Simulation summary

At the RPBE level, Ru on the Al site at the Σ3 (112)[1-10] symmetric tilt grain boundary of CsCl-type RuAl (1.15 solute atoms per nm²) (remark: not checked against measurements) shows a segregation energy at the most favourable site relative to the corresponding bulk RuAl site, negative if bound of -1.08 eV.